First-principles data

Calculations on FePdSb4(001) surface in P2_1/c, #14 (12.8 Å film) with PBEsol yield a surface energy of 0.51 J/m2.

With PBEsol, we obtain for MgTa3Fe8 in P3m1 a lattice constant a of 4.686 Å and a lattice constant c of 7.765 Å.